Compound & Space group & Functional & Remark & InAl3O6–InGa3O6 mixing energy (R3 endmembers as reference) [meV/atom] \\
\hline
rhombohedral InAl2GaO6 & R3 & SCAN & doubtful: it includes the strain energy of another functional's geometry & 12.71 \\